DFT results

bare Si(100), with buckled dimers (p(2×2)), surface Si atom (bonded to 3 Si, and to N of the adsorbate; 0.5 Å below the adsorbate-free surface's top heavy atom) beside intact adsorbed EtNH2, coverage 0.85 per nm²
functional: PBEsol ΔSCF on r²SCAN+rVV10 geometries
BE(Si 2p3/2) relative to E_vac of the surface prior to adsorption (single-line experimental calibration): 105.01 eV
binding energy offset of the silicon 2p3/2 photoemission peak from the substrate's own peak: 0.67 eV

clean, dimerized Si₀.₅Ge₀.₅(100) with p(2x2) dimer buckling, Si atom (bonded to H and 3 C) of intact adsorbed SiHMe3, adsorbate coverage of 0.82 per nm²
functional: PBEsol ΔSCF on r²SCAN+rVV10 geometries
remark: its lab check passed, but had no case like this; one random arrangement of the alloy; less sure, as electrons probably drifted into a level that the hole pulls down
BE(Si 2p3/2) relative to E_vac of the surface prior to adsorption (single-line experimental calibration): 105.70 eV
binding energy offset of the silicon 2p3/2 photoemission peak from the substrate's own peak: 1.40 eV